Within WC, the (0001) surface of β-Si3N4 (P63/m) (5.8 Å film) is found to have an electron affinity of 3.93 eV. Experimentally, Si3N4 (amorphous) has an electron affinity of 2 eV.
A Cu_i[0] center in InGa2Al2N5 (R3m) (relative to the pure elements, supercell of 30 atoms) was studied in PBE+D3(BJ) (remark: doubtful: it includes the strain energy of another functional's geometry), where its defect formation energy equals 4.59 eV.